Crystal & Space group & System & Functional & Remark & Result \\
\hline
a 5-layer stack of MoS2 in AbA BcB CaC AcA CbC stacking & - & sites lettered from the bottom, anions in capitals & rev-vdW-DF2 with spin-orbit coupling & not checked against measurements & E$_{CBM}$ at wave vector 0.53 × ΓK w.r.t. the vacuum above the top surface -4.697 eV; layer 1 character of the conduction-band minimum (bottom layer = 1) 28 %; layer 2 character of the conduction-band minimum (bottom layer = 1) 37 %; layer 3 character of the conduction-band minimum (bottom layer = 1) 24 %; layer 4 character of the conduction-band minimum (bottom layer = 1) 10 %; layer 5 character of the conduction-band minimum (bottom layer = 1) 2 % \\
gas-phase reaction e + CF$_3$O → COF$_2$ + F⁺ + 2e & - & parent molecule: trifluoromethoxy radical & PBE0-D3(BJ)//ωB97X-D3(BJ) & not checked against measurements & reaction threshold energy from thermochemistry at 0 K 18.56 eV \\
vacuum-separated ZrO$_2$ (111) slab containing 5 cation layers and constructed from the monoclinic structure (space group P21/c) & - & 1 H$_2$O(ads) per side per cell, cell area 49 Å² & r²SCAN+rVV10 & the same calculation in HSE06 missed its lab check; sensitive to the arrangement of H; the k-mesh can miss a band edge & E$_{vac}$ − E$_{VBM}$(bulk) averaged over both surfaces 7.06 eV \\
CaO (rock salt) & - & stress-free, space group Fm-3m, pseudocubic axes a ≤ b ≤ c, single domain at 0 K and fixed strain & r²SCAN+rVV10 with PBEsol's Born charges and ε∞ & - & static relative permittivity along the a axis 14.2; static dielectric tensor component ε$_{bb}$ 14.2; static permittivity parallel to the c axis 14.2 \\
scandium trialuminide (Al$_3$Sc) & Pm$\bar{3}$m, no. 221 & Ge diffusion via vacancies, Al-site substitutional–vacancy pair, vacancy also on the Al site & r²SCAN & - & net atomic charge of Ge from Bader analysis, lowest-energy state -1.42 e; m_Ge, lowest-energy state 0.0 μ_B; relaxation volume Ω$_{rel}$ of the lowest-energy state -2.4 Å³; closest Ge-Sc contact in the lowest-energy structure 2.81 angstrom; closest Ge-Al contact in the lowest-energy structure 2.88 angstrom \\
low-density non-crystalline InGaZnO$_4$ (mass density 5.53 g/cm³) & - & O atom (bonded to 1 In, 1 Ga and 1 Zn; 3.86 Å from the defect) at an O vacancy (charge 0; the missing O was bonded to 1 In and 2 Ga; nearest metals Ga at 1.5 Å, In at 1.7 Å, Ga at 2.5 Å, Zn at 3.3 Å and In at 3.4 Å) & LAK on r²SCAN geometries & such values missed their lab check; a learned potential made the glass & nuclear quadrupole coupling constant C_Q of ¹⁷O 4.63 MHz \\
HfOF$_2$ in amorphous form & - & reaction Hf* + 4 F* + 3 HBr(g) → Hf vacancy + HfFBr3(g) + 3 HF(g) at a top Hf atom (originally bonded to 6 F), 1.39 nm^2 surface supercell & r²SCAN+rVV10 & this method missed its lab check on which materials etch; one site of one small amorphous model & ΔE$_{overall}$ per atom removed 3.51 eV \\
h-boron nitride & - & Na$_\text{i}$ center, each chemical potential set to the energy per atom of the pure element & r²SCAN+rVV10 with HSE06 band edges & a lower state may be missing; not checked against measurements & ΔH$_f$ (E$_F$ = E$_{VBM}$ + E$_g$/2) 0.77 eV; defect charge state q (E$_F$ at midgap) 1 e \\
substitutional defect S_Se in an unsupported 1T-ZrSe$_2$ sheet one monolayer thick & - & - & dielectric-dependent range-separated hybrid r²SCAN & - & lowest-energy charge state for a mid-gap Fermi level 0.00 e; lone stable charge state 0.00 e \\
gallium phosphide (GaP) & F$\bar{4}$3m, no. 216 & Mn_Ga at the (110) APB, laterally displaced from the ideal structure, net charge -1 e (e > 0) & HSE06 on r²SCAN geometries (VASP) & not checked against measurements; the reference site may not be converged & ΔE$_{seg}$ (site adjacent to the fault plane, nearest position, negative = segregation favored) 0.529 eV; minimum segregation energy among sites near the fault, negative if attractive -0.133 eV \\
amorphous SiO2 with 4.1 OH per nm² & - & reaction O-H* + O-MoCl4* → (O)2MoCl3* + HCl (later ligand exchange; following O-H* + MoCl5 → O-MoCl4* + HCl; the grafted Mo is bonded to one O and one OH of the surface), 1.45 nm² cell & rev-vdW-DF2//r²SCAN+rVV10 & r2SCAN+rVV10 missed its lab check on barriers; a higher saddle may lie on the way; one patch of a glass that a learned potential made & activation barrier 0.53 eV; reverse activation energy from the adsorbed products 0.01 eV; overall activation energy, largest rise from any state to a later one, with desorption included 0.89 eV \\
Lu$_3$Os & Pnma, no. 62 & r2SCAN cell and atomic positions, with b > a > c & PBEsol + Boltzmann transport with a constant mean free path & the same calculation in r2SCAN missed its lab check & ordinary R$_H$ (B ∥ a, B → 0, 295 K) -4.64 ×10⁻¹⁰ m³/C; ordinary low-field Hall coefficient R$_H$ for B ∥ b at 295 K (negative for electrons) -10.9 ×10⁻¹⁰ m³/C; ordinary part of the weak-field Hall coefficient at 295 K for H//c (R$_H$ < 0 if electron-like) -3.93 ×10⁻¹⁰ m³/C; low-field ordinary Hall constant at 295 K, averaged over field directions (positive if hole-like) -6.49 ×10⁻¹⁰ m³/C \\
gaseous borazine & - & - & ωB97M-V//ωB97X-D3(BJ) & - & weight of N-centered 2p orbitals in the vertical-ionization hole orbital 85 %; weight of B-centered 2p orbitals in the vertical-ionization hole orbital 14 %; √⟨r²⟩ of the orbital emptied upon vertical ionization 1.6 angstrom \\
clean (0001) face of Al$_2$O$_3$ in the alpha phase & - & surface Al atom (bonded to 5 O; 1.5 Å below the adsorbate-free surface's top heavy atom) beside intact adsorbed BCl3, surface concentration Γ = 0.73 nm⁻² & PBEsol ΔSCF on r²SCAN+rVV10 geometries & its lab check passed, but had no case like this; its calibration, in a metal, may not carry over; at best metastable, as a reacted form is lower; a bond of the surface opens & Al 2p3/2 core ionization energy (relative to the vacuum level of the surface with no adsorbate, calibrated using one experimental peak) 78.79 eV \\
perovskite SrTiO3 with 4 Ca for Sr in 8 formula units & - & one quasi-random cell, (001) film clamped to the lattice of LaNiO3, space group Pm, pseudocubic axes a ≤ b & PBEsol & not checked against measurements; the perovskite cell's tilts and polarity may come from its cation order; for one orientation of the dopants; omits the quantum motion that keeps real SrTiO3 non-polar; includes local shifts around the defects & average polar shift of Ti in the a direction 0.000 angstrom; mean polar displacement Δ_Ti along b 0.009 angstrom; site-averaged Ti polar displacement δ$_c$ 0.143 angstrom \\
atomic H adsorbate on a free-standing single layer of MoSe$_2$ & - & at an adsorbate coverage of 0.66 per square nanometre & RPBE-D3//r²SCAN+rVV10 & not checked against measurements & binding energy to the surface (negative if bound) -0.97 eV; adsorption energy referenced to half a gas-phase H$_2$ molecule 1.32 eV \\
the aqueous cleavage of the Si-O bond of Si(OH)3-OAl(OH)2(H2O) (a cluster model of a silicate of Al) by water (helped by H3PO4) & - & 3 further explicit waters, etchant at 1 mol/L, associative path & LC-ωPBE-D3(BJ)/SMD//B3LYP-D4 & this method missed its lab check; the change with temperature is unreliable; the metal has fewer neighbors than in many solids, so may react far more easily than its film; the metal may hold too few waters; forms with a further bridge, which can be much lower, were left out & log10(k$_{Eyring}$/s⁻¹) per bond at 80 °C with 1 mol/L etchant 1.4; log10(k$_{Eyring}$/s⁻¹) per bond at 160 °C with 1 mol/L etchant 2.1 \\
zinc- and zirconium-codoped wurtzite AlN, with 4.17% and 4.17% of cation sites occupied, respectively & - & fully relaxed, single Al$_{44}$Zn$_2$Zr$_2$N$_{48}$ SQS & r²SCAN & the same calculation in r2SCAN+rVV10 missed its lab check & electronic dielectric constant in the basal plane 4.41; ε$_∞$ parallel to c 4.63 \\
gas-phase reaction e + RuO$_2$F$_2$ → RuOF$_2$ + O⁺ + 2e & - & - & ωB97M-V//ωB97X-D3(BJ) & not checked against measurements & reaction threshold energy from thermochemistry at 0 K 17.00 eV \\
β-Si3N4(0001) with 6.0 NH2 and 6.0 NH per nm² & - & C atom (in C5H7O2, which has no bond to the surface; bonded to 3 H and C; one of 2 alike) of reacted acetylacetone (enol) (split into C5H7O2 (with no bond to the surface) and H (on N)), coverage 0.67 per nm² & r²SCAN on r²SCAN+rVV10 geometries & other products may be lower & Bader charge on C in the ground state -0.03 e; final-state partial charge on C from Bader analysis, including the charge of the core hole -1.09 e; adsorbate Bader electron gain in the core-hole state (overstates charge transfer) 0.07; full span of initial-state C 1s XPS shifts within the set of like atoms (highest − lowest) 0.09 eV \\
atomic Br adsorbed on Si-terminated hexagonal MoSi2(10-11) & - & - & detailed balance with unit sticking on rev-vdW-DF2 & this method missed its lab check on binding energies; the surface itself rearranges & log10(k$_{des}$/s⁻¹) at 200 °C -18.6; log10(k$_{des}$/s⁻¹) at 300 °C -12.9; log10(k$_{des}$/s⁻¹) at 400 °C -8.9 \\
dissociative ionization of gaseous IrF(CO)$_3$ by electron impact to give IrF(CO)$_2$ + CO⁺ + 2 e⁻ & - & - & PBE0-D3(BJ)//ωB97X-D3(BJ) & not checked against measurements & reaction threshold energy from thermochemistry at 0 K 15.46 eV \\
IrH* → Ir* + H* on Ir(111) & - & - & r²SCAN+rVV10//rev-vdW-DF2 & this method puts whole depositions too far uphill & Δ$_r$E for separately adsorbed species 0.08 eV \\
(CH$_3$)$_3$CNH$_2$(ads) → (CH$_3$)$_3$CNH(ads) + H(ads) on the Mo(111) surface & - & - & RPBE//rev-vdW-DF2 & - & activation energy from the adsorbed reactant 1.11 eV; energy of the activated complex relative to the reactant in the gas phase 0.52 eV \\
BaGe$_2$Rh$_2$ & I4/mmm, no. 139 & crystal structure from r2SCAN & r²SCAN with spin–orbit coupling + Boltzmann transport with a constant mean free path & not checked against measurements & transverse orbital magnetoresistance Δρ/ρ at Bλ = 100 T nm (averaged over three axes) 0.81 %; transverse orbital magnetoresistance Δρ/ρ at Bλ = 1000 T nm (averaged over three axes) 20 %; relative resistivity change from orbital motion in a longitudinal magnetic field, averaged over three axes at Bℓ = 100 T nm 0.19 %; relative resistivity change from orbital motion in a longitudinal magnetic field, averaged over three axes at Bℓ = 1000 T nm 5.2 % \\
monoclinic hafnium oxide & - & Ti$_\text{Hf}$-C$_\text{O}$ pair, charge +4, at a 3-fold site of O, C1 symmetry, local vibrational mode: the 3rd highest of 3 & HSE06 at r²SCAN's lattice & its lab check passed, but had no case like this; may lie within the host's longitudinal optical band & harmonic wavenumber ν̃ 853 cm-1 \\
copper interstitial in amorphous Si$_2$N$_2$O & - & charge state 0, averaged over the lowest-energy site in each cell & r²SCAN & not checked against measurements; a learned potential made the glass; charge or spin leaves the guest in some cells; an electronic state is unsure; the guest binds to a flaw of the glass in some cells & insertion energy relative to bulk Cu 2.04 eV; dissolution energy with respect to a free Cu atom -1.85 eV \\
zero-bias junction of FE Hf$_{0.5}$Zr$_{0.5}$O$_2$(001) (Pca2_1) with Ti-terminated TiC(111) on both sides & - & NaCl-type TiC strained onto a cation-ordered film of 8 cation planes, sharp-interface monodomain model, polarization relative to the cubic CaF₂-type structure & spin-polarized r²SCAN+rVV10 on geometries relaxed without spin & the same calculation in r2SCAN+rVV10 missed its lab check; includes any change in the interface's bonding & ferroelectric modulation of the electron barrier height (polarisation away from minus towards the electrode) 0.24 eV \\
TiCpCl3 adsorbed on Al-terminated Al3Ti(110) & - & - & rev-vdW-DF2 & - & d$_{min}$(Cl–Al), adsorbate Cl to surface Al 2.45 angstrom; longest Ti-C bond length in the adsorbate 2.38 angstrom; longest C-C bond length in the adsorbate 1.42 angstrom; longest Ti-Cl bond length in the adsorbate 2.38 angstrom \\
Zn-doped wurtzite BeO with Zn on 41.7% of cation sites & - & zero pressure, one Be$_{28}$Zn$_{20}$O$_{48}$ SQS, single-domain state & PBEsol & not checked against measurements; uncertain, as one strain is very soft & piezoelectric tensor component d$_{33}$ 4.1 pm/V; piezoelectric tensor component d$_{31}$ -2.1 pm/V; piezoelectric tensor component d$_{15}$ -3.4 pm/V \\
wurtzite AlN with Ti on 4.17% of the cation sites and C on 4.17% of the anion sites & - & stress-free, one quasi-random Al46Ti2C2N46 cell, lowest unconstrained path found for polarization reversal in 48 formula units & r²SCAN+rVV10 & not checked against measurements & ferroelectric switching energy barrier 90.7 meV per formula unit \\
CH$_2$CHCH$_2$ + O → CH$_2$CHCH + OH reaction with all species adsorbed on Rh(111) & - & - & harmonic transition-state theory on RPBE//rev-vdW-DF2 & - & log10 of the forward rate constant in site⁻¹ s⁻¹ at 200 °C and unit coverages -3.0; log10 of the forward rate constant in site⁻¹ s⁻¹ at 300 °C and unit coverages -0.2; log10 of the forward rate constant in site⁻¹ s⁻¹ at 400 °C and unit coverages 1.7; log10 of the backward rate constant in site⁻¹ s⁻¹ at 300 °C and unit coverages 3.7 \\